crystal, symmetry, functional, result
NbNi2Pt3Al2, P3m1, DFT (PBEsol), computed band gap 0.00 eV
Cu₂MgSrAs₂, "P3̄m1, No. 164", PET-MAD-S 1.6 (machine-learned potential), bulk modulus 60 GPa
In₃AuZr₄, "P4/mmm, No. 123", r2SCAN meta-GGA, bulk modulus 107 GPa
Mn₂K₂STeSe, "Cm, No. 8", PBEsol0, computed band gap 2.84 eV